Simulation summary

formula & case & functional & remark & result \\
\hline
Cl_i in a melt-quenched a-InGaZnO$_{4}$ model, dT/dt = -3 K/ps during the quench & at a site where it rests at charge -1 as a chloride ion, with Cl bonded to Ga at 2.56 Å, Zn at 2.78 Å, Zn at 2.79 Å, Fermi level at the conduction band minimum, against ½Cl2 & HSE06 (relaxed in HSE06) & a learned potential made the glass; not checked against measurements; one site in one model & E$_{f}$ (q = -1) -0.67 eV \\
interstitial O in amorphous In-Ga oxide (In:Ga = 2:1) & at a site where it rests at charge 0 as a peroxide ion, with O bonded to Ga at 2.03 Å, In at 2.17 Å, In at 2.58 Å, and O bonded to Ga at 2.13 Å, In at 2.23 Å, Fermi level at the conduction band minimum, against ½O2 & hybrid DFT (HSE06) & a learned potential made the glass; not checked against measurements, and a related check on crystals missed; one site in one model & E$_{f}$ (q = 0) 0.69 eV; E$_{f}$ (q = -2) -0.22 eV \\
SiHOCH3 adsorbed on Si-terminated HfSi(210) (axes b < c < a) & - & RPBE//rev-vdW-DF2 & the same calculation in rev-vdW-DF2 missed its lab check & ΔE$_{form}$ (ref. CH$_{4}$(g), H$_{2}$O(g), SiH$_{4}$(g), H$_{2}$(g)) 0.36 eV \\
O vacancy near the amorphous HfO$_{2}$/amorphous In$_{3}$GaZn$_{2}$O$_{8}$ interface & 4.4 Å into the amorphous HfO2 from interface 1, at a site bonded to 3 Hf, Fermi level at the VBM of amorphous In3GaZn2O8, against O2 molecules & DFT (r2SCAN) & one site in one model; the defect moves or rebonds away from this site; not converged with the cell's size; a lower structure may be missing; not checked against measurements & E$_{f}$ (q = +2) 0.14 eV \\
CHNH adsorbate on Ru(10$\bar{1}$1) & - & rev-vdW-DF2 & this method missed its lab check & formation energy w.r.t. CH$_{4}$(g) + NH$_{3}$(g) + H$_{2}$(g) 0.11 eV \\
CH(O)CHCH$_{2}$CH$_{2}$CHCH ring adsorbed on Ir(111) & - & RPBE//rev-vdW-DF2 & the same calculation in rev-vdW-DF2 missed its lab check & formation energy w.r.t. H$_{2}$O(g) + CH$_{4}$(g) + H$_{2}$(g) 7.80 eV \\
PH adsorbate on Rh(111) & - & r2SCAN+rVV10//rev-vdW-DF2 & the same calculation in rev-vdW-DF2 missed its lab check; the slab's lower magnetic state isn't used & formation energy (reference species: PH$_{3}$(g), H$_{2}$(g)) -2.46 eV \\
CH$_{3}$CHC adsorbate on Mo(110) & - & r2SCAN+rVV10//rev-vdW-DF2 & the same calculation in rev-vdW-DF2 missed its lab check; some starts fell apart, so it may be short-lived & formation energy (reference species: CH$_{4}$(g), H$_{2}$(g)) 1.96 eV \\